## Ni_W with an adjacent Se vacancy in freestanding single-layer 2H-WSe2
HSE06 results
most stable charge with Fermi level in mid gap: 0.00 e
highest stable charge: 1 e
lowest stable charge: -1 e